First-principles data

transition-state theory on r2SCAN+rVV10 run on amorphous SiC:H dielectric whose H atomic fraction is 42% (represented by Si40C44H60), reaction Si-H + H2 → Si-H + H2 of one molecule with one Si-H bond, r(Si–H) = 1.5 Å, one bond selected for low E_product, attacked Si CN = 1 (H) + 3 (C), leaving H CN = 1 (Si) (remark: not checked against measurements; the glass is a bond-switching model; other bonds change too; no tunnelling or back reaction) finished: log10(A/s⁻¹) at 900 °C (ZPE term included in A) = 10.6
transition-state theory on r2SCAN+rVV10 run on hydrogenated amorphous silicon carbonitride (SiCN:H) with 39% H (modelled as Si36N22C28H54), reaction Si-C + H2 → Si-H + H-C of one molecule with one Si-C bond, at one 1.95 Å bond picked for a low transition state, with the attacked Si bonded to 2 N and 2 C, and the leaving C to 1 H and 3 Si at angles of 85°, 108° and 122° to the bond (remark: not checked against measurements; the glass is a bond-switching model; no tunnelling or back reaction) finished: log10(A/s⁻¹) at 900 °C (ZPE term included in A) = 10.5
transition-state theory on r2SCAN+rVV10 run on Si36O75H6 model of amorphous SiO2 with a 1:6 OH-to-Si ratio, reaction Si-OH + HF → Si-F + H2O of one molecule with one Si-OH bond, at a 1.61 Å scissile bond chosen as representative, where the attacked silicon has 4 O ligands and the leaving oxygen binds 1 H and 1 Si at 124° to the bond (remark: not checked against measurements; the glass is a bond-switching model; the highest of 2 saddles; no tunnelling or back reaction) finished: log10(A/s⁻¹) at 900 °C (ZPE term included in A) = 12.4
transition-state theory on r2SCAN+rVV10 run on fluorosilicate glass (SiOF) with 7% F (modelled as Si36F8O68), reaction Si-F + NH3 → Si-NH2 + HF of one molecule with one Si-F bond, at one 1.58 Å bond picked as typical, with the attacked Si bonded to F at 1.58, O at 1.60, O at 1.61 and O at 1.61 Å, and the leaving F to 1 Si (remark: not checked against measurements; the glass is a bond-switching model; no tunnelling or back reaction) finished: log10(A/s⁻¹) at 900 °C (ZPE term included in A) = 11.9
transition-state theory on r2SCAN+rVV10 run on amorphous Si28B6P4O75 (BPSG, 3 B : 2 P : 14 Si), reaction Si-O + NH3 → Si-NH2 + H-O of one molecule with one Si-O bond, at one 1.65 Å bond selected for low product energy, attacked Si coordinated by 4 O, leaving O by 1 P and 1 Si, Si–O–P angle 137° (remark: not checked against measurements; the glass is a bond-switching model; rough, as the saddle's unstable mode wasn't resolved; no tunnelling or back reaction) finished: log10(A/s⁻¹) at 900 °C (ZPE term included in A) = 12.9
transition-state theory on r2SCAN+rVV10 run on a-SiO2 (normal density, bond-switching model), reaction Si-O + H2O → Si-OH + H-O of one molecule with one Si-O bond, one bond selected for low ETS, r = 1.63 Å, CN(attacked Si) = 4 O, CN(leaving O) = 2 Si, θ(Si–O–Si) = 130° (remark: not checked against measurements; the glass is a bond-switching model; no tunnelling or back reaction) finished: log10(A/s⁻¹) at 25 °C (ZPE term included in A) = 14.7, base-10 logarithm of the unimolecular rate constant in s⁻¹ for reaction of the pre-reactive complex at 400 °C = 8.8, lg r at 400 °C (reaction frequency r per bond in s⁻¹, gas uptake equilibrated at 1 bar) = 2.3, log10(A/s⁻¹) at 400 °C (ZPE term included in A) = 13.6, base-10 logarithm of the unimolecular rate constant in s⁻¹ for reaction of the pre-reactive complex at 900 °C = 10.5, lg r at 900 °C (reaction frequency r per bond in s⁻¹, gas uptake equilibrated at 1 bar) = 3.5
transition-state theory on r2SCAN+rVV10 run on methyl-terminated OSG (SiCOH) with Me/Si = 1.0 (Si22C22O33H66 cell), reaction Si-O + HBr → Si-Br + H-O of one molecule with one Si-O bond, one bond chosen as representative, 1.63 Å long, coordination 3 O + 1 C at the attacked Si and 2 Si at the leaving O, angle at that O 148° (remark: not checked against measurements; the glass is a bond-switching model; rough, as the saddle's unstable mode wasn't resolved; no tunnelling or back reaction) finished: log10(A/s⁻¹) at 900 °C (ZPE term included in A) = 11.8
transition-state theory on r2SCAN+rVV10 run on porous low-k organosilicate glass (SiCOH) with two methyl groups per three Si atoms (simulated as Si27C18O45H54), reaction Si-CH3 + H2O → Si-OH + CH4 of one molecule with one Si-CH3 bond, one bond chosen for a low TS, 1.83 Å long, coordination 3 O + 1 C at the attacked Si and 3 H + 1 Si at the leaving C, angles to the bond at that C 110°, 110°, 112° (remark: not checked against measurements; the glass is a bond-switching model; no tunnelling or back reaction) finished: log10(A/s⁻¹) at 25 °C (ZPE term included in A) = 12.6, base-10 logarithm of the unimolecular rate constant in s⁻¹ for reaction of the pre-reactive complex at 400 °C = -3.3, lg r at 400 °C (reaction frequency r per bond in s⁻¹, gas uptake equilibrated at 1 bar) = -7.0, log10(A/s⁻¹) at 400 °C (ZPE term included in A) = 11.4, base-10 logarithm of the unimolecular rate constant in s⁻¹ for reaction of the pre-reactive complex at 900 °C = 2.6, lg r at 900 °C (reaction frequency r per bond in s⁻¹, gas uptake equilibrated at 1 bar) = -1.8
transition-state theory on r2SCAN+rVV10 run on SiOCN (amorphous, 11 at% H, model formula Si40O40N18C10H14), reaction Si-C + NH3 → Si-NH2 + H-C of one molecule with one Si-C bond, one representative 1.86 Å bond forming angles of 109°, 110° and 112° at C, with 2 O, 1 N and 1 C substituents on the attacked Si and 2 H and 2 Si on the leaving C (remark: not checked against measurements; the glass is a bond-switching model; no tunnelling or back reaction) finished: log10(A/s⁻¹) at 900 °C (ZPE term included in A) = 12.4
transition-state theory on r2SCAN+rVV10 run on glassy Ta2O5, reaction Ta-O + NH3 → Ta-NH2 + H-O of one molecule with one Ta-O bond, a single typical 2.07 Å bond between the attacked Ta (bound to 6 O) and the leaving O (bound to 3 Ta, angles to the bond 106° and 106°) (remark: not checked against measurements; a learned potential made the glass; other bonds change too; includes the molecule's move from another atom, where it may react more easily; rough, as the saddle's unstable mode wasn't resolved; the attacked bond doesn't fully break; a higher saddle may lie on the way; no tunnelling or back reaction) finished: log10(A/s⁻¹) at 25 °C (ZPE term included in A) = 14.8, log10(A/s⁻¹) at 400 °C (ZPE term included in A) = 13.8, log10(A/s⁻¹) at 900 °C (ZPE term included in A) = 13.6
transition-state theory on r2SCAN+rVV10 run on organosilicate glass (SiCOH) with one methyl group to three Si (modelled as Si30C10O55H30), reaction Si-CH3 + NH3 → Si-NH2 + CH4 of one molecule with one Si-CH3 bond, at one 1.83 Å bond picked for a low transition state, with the attacked Si bonded to 3 O and 1 C, and the leaving C to 3 H and 1 Si at angles of 110°, 111° and 112° to the bond (remark: not checked against measurements; the glass is a bond-switching model; no tunnelling or back reaction) finished: log10(A/s⁻¹) at 25 °C (ZPE term included in A) = 16.1, base-10 logarithm of the unimolecular rate constant in s⁻¹ for reaction of the pre-reactive complex at 400 °C = 0.7, lg r at 400 °C (reaction frequency r per bond in s⁻¹, gas uptake equilibrated at 1 bar) = -9.1, log10(A/s⁻¹) at 400 °C (ZPE term included in A) = 14.5, base-10 logarithm of the unimolecular rate constant in s⁻¹ for reaction of the pre-reactive complex at 900 °C = 6.1, lg r at 900 °C (reaction frequency r per bond in s⁻¹, gas uptake equilibrated at 1 bar) = -2.9
transition-state theory on r2SCAN+rVV10 run on PSG with a 1:8 P:Si atomic ratio (modeled as Si32P4O74), reaction P-O + HF → P-F + H-O of one molecule with one P-O bond, attack on P in one PO4 unit, breaking a representative 1.57 Å bond to the O that bridges 1 P and 1 Si at 132° (remark: not checked against measurements; the glass is a bond-switching model; other bonds change too; the highest of 2 saddles; the H passes by way of another atom; a higher saddle may lie on the way; no tunnelling or back reaction) finished: log10(A/s⁻¹) at 900 °C (ZPE term included in A) = 12.9